First-principles data

Mo3Ti5Li2O20 (Pnc2) | r2SCANh (remark: without LO-TO splitting) | highest phonon wavenumber at q = 0 (without LO–TO splitting): 947 cm-1